Simulation summary

1. solid Rh2(cod)2Cl2, molecular solid crystallizing in P21/c, primitive cell containing 4 formula units: rev-vdW-DF2 mean bond length ⟨d(Rh–Cl)⟩ 2.408 Å, mean bond length ⟨d(Rh–C)⟩ 2.108 Å, smallest intermolecular C–H separation 2.43 Å, smallest intermolecular Cl–H separation 2.65 Å, shortest intermolecular H···H distance 2.26 Å, smallest intermolecular Rh–C separation 3.71 Å